compound	space group	system	method	result
Ta<sub>3</sub>GaGe<sub>5</sub>(201) surface	C2	slab: large	RPBE	energy of hydrogen adsorption with the revised Perdew–Burke–Ernzerhof (RPBE) functional -0.21 eV; energy of nitrogen adsorption with the revised Perdew–Burke–Ernzerhof (RPBE) functional -0.77 eV; RPBE adsorption energy difference E<sub>ads</sub>(H) − E<sub>ads</sub>(N) 0.56 eV
Sc<sub>3</sub>Ga<sub>2</sub>	P4/mbm	no spin	r²SCAN	formation enthalpy -0.60 eV per atom
TcBe<sub>3</sub>(10-10) surface	P6<sub>3</sub>/mmc	-	r²SCAN	E<sub>surf</sub> 1.93 J m⁻²
Ba3SrC6	P-1	N on C's site	derived from HSE06, and from a hydrogen-like model (on r2SCAN+rVV10's band mass), and from the study of a defect (r2SCAN+rVV10, against HSE06's band edges)	formation energy of the ionized donor at the CBM 0.30 eV
ordered Cd<sub>0.4</sub>Zn<sub>0.6</sub>Se<sub>0.6</sub>S<sub>0.4</sub>	Cmc2<sub>1</sub>	-	the study of doping limits (r2SCAN, against HSE06's band edges)	p-type pinning level E<sub>pin</sub> − E<sub>VBM</sub> -0.36 eV; n-type doping limit below the CBM -0.38 eV; larger of the n-type and p-type doping limits -0.36 eV
Tl4Sn3O12	P-1	-	r²SCAN	modulus of elasticity in shear 49 GPa; Young's modulus (Y) 134 GPa
Ni<sub>7</sub>Zn<sub>4</sub>Te<sub>2</sub>	P4mm	-	r²SCAN	density 8.63 g/cm³; energy above the convex hull of competing phases 68 meV atom⁻¹; cohesive energy (E<sub>coh</sub>) 3.48 eV per atom; DOS at the Fermi level 0.49 per eV per atom
RbCa<sub>3</sub>FeNb<sub>3</sub>O<sub>13</sub>	P2<sub>1</sub>	-	r²SCAN	calculated band gap 0.61 eV
YAlTe3	Cmc21	-	HSE06+D3	calculated direct band gap 1.50 eV; calculated SOC-corrected band gap 1.24 eV; density 5.15 g/cm³; energy above the convex hull of competing phases 48 meV atom⁻¹
Li<sub>3</sub>Y<sub>4</sub>AgSe<sub>2</sub>S<sub>6</sub>	C2/m	-	r²SCAN	formation enthalpy -1.93 eV per atom
K<sub>3</sub>Cu<sub>2</sub>Au<sub>11</sub>	P2<sub>1</sub>/m	-	r²SCAN	incompressibility 74 GPa
Cs<sub>2</sub>BeSiH<sub>6</sub>	P3m1	-	r²SCAN	density 2.42 g/cm³; energy above the convex hull of competing phases 46 meV atom⁻¹; cohesive energy (E<sub>coh</sub>) 2.63 eV per atom